First-principles data

Hg4ZnSeTe4 (I-4m2)
functional: PBEsol
enthalpy of formation: -0.2 eV/atom

1T-niobium(IV) sulfide (P-3m1)
functional: LDA
enthalpy of formation: -1.2 eV/atom
measured: NbS2 (phase not stated): formation enthalpy -356 kJ/mol (298.15 K)

Mo4Al3 (Fmmm)
functional: PBEsol
enthalpy of formation: -0.1 eV/atom

Mn6NiBi2 (P-62m)
functional: PET-OMat-S (machine-learned potential)
remark: not the ground state
enthalpy of formation: 0.4 eV/atom

Ta4NbMo5 (P4/mmm)
functional: r2SCAN-L
remark: doubtful: it includes the strain energy of another functional's geometry
enthalpy of formation: -0.2 eV/atom

CrMnPd6 (P4/mmm)
functional: LDA
remark: doubtful: it includes the strain energy of another functional's geometry
enthalpy of formation: 0.0 eV/atom

Ba4O2TeSe (Amm2)
functional: PBEsol
enthalpy of formation: -2.2 eV/atom

Y2LuHf3Ir6 (Immm)
functional: HSE06
enthalpy of formation: -0.9 eV/atom

V2Mn (P-3m1)
functional: PET-OMat-S (machine-learned potential)
enthalpy of formation: -0.2 eV/atom

TaCrGe (P-62m)
functional: LDA
remark: doubtful: it includes the strain energy of another functional's geometry
enthalpy of formation: -0.3 eV/atom

CaAg2S4 (I41/a)
functional: optPBE-vdW
enthalpy of formation: -0.6 eV/atom

CaHgSn (P63/mmc)
functional: SG4
enthalpy of formation: -0.5 eV/atom

CuNi2IO6 (R3)
functional: r2SCAN
remark: doubtful
enthalpy of formation: -0.7 eV/atom

TaAu5 (Cmmm)
functional: HSE06
enthalpy of formation: 0.1 eV/atom

Ti2Pt6B (Fm-3m)
functional: LDA
remark: doubtful: it includes the strain energy of another functional's geometry
enthalpy of formation: -0.6 eV/atom

TiPt3Au2 (Cmmm)
functional: HSE06
enthalpy of formation: -0.5 eV/atom